DFT-LDA run on Hf3MoZr2C2N4 (No. 38) (remark: doubtful: it includes the strain energy of another functional's geometry) finished: formation enthalpy = -1.7 eV atom⁻¹
DFT (r2SCAN) run on IrPtAl2 (Cmme) finished: formation enthalpy = -0.9 eV atom⁻¹
DFT (r2SCAN) run on BeHg2ZnS4 (No. 156) finished: formation enthalpy = -0.6 eV atom⁻¹
DFT (PBEsol) run on MgHf2In (Fm-3m) finished: formation enthalpy = 0.0 eV atom⁻¹
r2SCAN+SOC run on WRh5 (No. 189) finished: formation enthalpy = -0.2 eV atom⁻¹
mBEEF run on Ti4IrPd (No. 123) finished: formation enthalpy = -0.6 eV atom⁻¹
hybrid DFT (HSE06) run on ScTiW4 (No. 216) (remark: doubtful: it includes the strain energy of another functional's geometry) finished: formation enthalpy = 0.1 eV atom⁻¹
MACE-MPA-0 (machine-learned potential) run on AgIn (No. 129) (remark: doubtful: it relaxed to a cell whose proportions differ from the given one's by over 8%) finished: formation enthalpy = 0.0 eV atom⁻¹